First-principles data

Task: estimate the r²SCAN on r²SCAN+rVV10 geometries result for a surface O atom (bonded to O and 2 Hf; level with the adsorbate-free surface's top heavy atom; one of 2 alike) beside reacted F2 (split into 2 × F (on Hf)) on bare, unpassivated (001) surface of the monoclinic polymorph of HfO2 (at a coverage of 0.95/nm²) (remark: the surface is metastable, as it has a lower form; other products may be lower; less sure, as electrons probably drifted into a level that the hole pulls down).
Answer: Bader charge of O (with the core hole, counting its charge) -0.39 e

Task: estimate the r²SCAN on r²SCAN+rVV10 geometries result for a slab model of the monoclinic Hf0.5Zr0.5O2 (001) surface (P21/c, free-standing, 6 cation layers) (planes alternating Hf and Zr, 2×1 in-plane supercell, unpassivated, 2 Dy substituting Hf plus 1 O vacancy per 53 Å² surface cell, dopants mid-film) (remark: not checked against measurements; its sign can depend on which middle layer the dopants took).
Answer: change on doping in the vacuum-level step (face with the higher vacuum level before doping minus face with the lower vacuum level before doping) -0.63 eV

Task: estimate the LAK + Landauer transport result for Ti at the (114)[1-10] Σ9 STGB of bcc W (W-site substitution, solute areal density 2.35 nm⁻²) (remark: the same calculation in r2SCAN missed its lab check on pure metals' clean boundaries; may not be converged).
Answer: specific resistance added to the clean boundary's -0.040 fΩ m², specific resistance 1.50 fΩ m², mean electron reflection probability 53.4 % and Landauer conductance per area 0.3561 ×10¹⁵ S/m²

Q: What does optB88-vdW//rev-vdW-DF2 give for Cu(iPr-amd) adsorbed on Al-terminated θ-CuAl2(001) precovered with 5.5 C2H5 per nm² (1.83 nm² cell, iPr-amd: N,N'-diisopropylacetamidinate) (remark: the same calculation in rev-vdW-DF2 missed its lab check on clean surfaces; the surface itself rearranges; the layer rearranges into a higher form than its reference, and a lower one may exist; an adsorbed state may be short-lived)?
A: The adsorption energy (negative if bound) is -2.47 eV and the change in adsorption energy from the clean surface (positive if weaker) is 1.96 eV.